ordered ScAl₀.₅In₀.₅O₃ [Cm] by MACE-MPA-0 (machine-learned potential) => bulk modulus B 79 GPa
BiSbTe₃ [Cm] by PBE+D3(BJ) => lattice parameter along the a axis 15.37 Å, lattice constant b 4.280 Å, length of lattice vector c 9.678 Å, angle between the a and c axes of the conventional cell 94.14 °
hexagonal gadolinium sesquioxide, (0001)-oriented surface, film thickness 5.8 Å by r2SCAN meta-GGA => ionisation energy 6.07 eV
hcp elemental rhodium, (0001)-oriented surface, film thickness 4.3 Å by WC => density of states N(E) averaged over approximately E_F ± 0.2 eV 1.887 states/eV per atom
ordered Sc₀.₅In₀.₅N [R3̄m], (112̄0)-oriented surface, film thickness 9.8 Å by DFT (PBEsol) => ionisation energy 4.26 eV
Sb₃N₅ [Cmcm] by DFT (PBE) (remark: doubtful: it includes the strain energy of another functional's geometry) => heat of formation 0.75 eV atom⁻¹
MoW₂NbS₈ [P6̄m2], neutral V_S center (site 3 of 4), 36-site supercell by DFT-LDA => density of states N(E) averaged over approximately E_F ± 0.4 eV 0.206 states/eV per atom
L21 Ni₂MnSi, (110)-oriented surface, film thickness 6.0 Å by DFT (PBE) => WF 4.62 eV
YAuGe [P63mc], (11-20) surface, 8.9 Å film by r2SCAN meta-GGA => ionisation energy 3.85 eV
Pt2Ni2SiGe3 [I4mm] by DFT (PBEsol) => energy of mixing ΔE_mix (reference states: PtNiSi₂ and PtNiGe₂, both in space group P4mm) 9.563 meV atom⁻¹
ordered Ba₀.₂₅Sr₀.₇₅FI [I4mm] by DFT (PBE) => density 4.418 g/cm3, mean nearest-neighbour (NN) spacing 2.850 Å, lattice parameter along the a axis 6.134 Å, length of lattice vector c 19.66 Å, Ba–neighbour distance averaged over the 4 closest atoms 2.697 Å, Sr–neighbour distance averaged over the 4 closest atoms 2.532 Å
NbTaC [P3m1], (112̄0)-oriented surface, film thickness 4.7 Å by DFT (PBE) => WF 3.52 eV
Al₆As₃SbP₂ [Cm], neutral V_Al center (site 1 of 4), 36-site supercell by HSE06 hybrid DFT => computed highest occupied to lowest unoccupied eigenvalue gap 0.000 eV
MgSb₂ [P2₁/m], (010)-oriented surface, film thickness 6.0 Å by DFT (PBEsol) => density of states N(E) averaged over approximately E_F ± 0.2 eV 0.349 states/eV per atom
AlGa₂P₃ [P3m1], Pb_Ga center (site 3 of 4), 1-in-12 replacement by HSEsol (remark: doubtful) => total magnetization of the cell 1 μ_B
BiSbSe₃, two-dimensional crystal by HSE06 hybrid DFT => CBM depth below vacuum 4.90 eV
Sn2Sb2Te5 [Cm], (010) surface, 12.4 Å film by PET-MAD-S 1.6 (machine-learned potential) => surface formation energy 0.13 J/m^2
ordered Sr₀.₅Ca₀.₅TiO₃ [I4̄2m] by rigid-ion Morse (force field) => atomic volume 11.7 Å^3/atom
SnGe2C3 [Imm2], (010) surface, 10.0 Å film, hydrogen-capped by DFT (PBE) (remark: doubtful: it includes the strain energy of another functional's geometry) => E_surf with the bulk solid and H₂ molecules as reference states -0.328 J/m^2
ordered Sn₀.₅Si₀.₂₅Ge₀.₂₅O₂ [Imm2] by DFT (PBEsol) => computed electronic band gap 1.64 eV
Janus PtSSe [P3m1], sheet, 3 layers by DFT-LDA (remark: doubtful) => WF 5.74 eV
ordered Ba₀.₅Sr₀.₅TiO₃ [Pm], As_O center (site 4 of 4), 1-in-18 replacement by MACE-MPA-0 (machine-learned potential) => substitution energy E_sub 7.66 eV
cadmium dichloride [R3̄m], two-dimensional crystal, 1L by WC => CBM depth below vacuum 4.11 eV
cesium strontium iodide [P1] by PET-OMat-S+D3(BJ) (machine-learned potential) (remark: doubtful) => atomic volume 51.9 Å^3/atom
tetragonal germanium(IV) oxide, (101)-oriented surface, film thickness 9.7 Å by r2SCAN meta-GGA => CBM depth below vacuum 5.14 eV
silicon(IV) sulfide [Pa3̄], (001)-oriented surface, film thickness 5.7 Å by DFT (PBEsol) (remark: doubtful: the cells may differ in a second way, such as a distortion that only some of them made, so their differences needn't come from the stated change) => CBM depth below vacuum 5.17 eV
ordered GaP₀.₅As₀.₅ [P3m1], (112̄0)-oriented surface, film thickness 5.9 Å by HSE06@PBE => CBM depth below vacuum 4.31 eV
rutile-type ruthenia, (001)-oriented surface, film thickness 7.7 Å by r2SCAN meta-GGA (remark: doubtful: it includes the strain energy of another functional's geometry) => surface formation energy 2.05 J/m^2
titanium(III) nitride [I4/mmm], -1% biaxial strain in the (001) plane by DFT-LDA => density of states N(E) averaged over approximately E_F ± 0.4 eV 0.387 states/eV per atom
CaTi2O5 [Pmmn], (010) surface, 17.6 Å film by DFT (PBE) => mean nearest-neighbour (NN) spacing 1.883 Å, geometric slab thickness excluding atomic radii 16.12 Å, shortest interatomic distance 1.710 Å
BaPbTi2O6 [I4mm] by DFT (PBEsol) => computed maximum gap around the Fermi energy 1.933 eV, computed highest occupied to lowest unoccupied eigenvalue gap 1.933 eV
WNb₄Ta₃ [Pmmm] by optB88-vdW => density of states N(E) averaged over approximately E_F ± 0.4 eV 1.276 states/eV per atom, energy of mixing ΔE_mix (reference states: Ta₃W₅ and Ta₃Nb₅, both in space group Pmmm) 10.85 meV atom⁻¹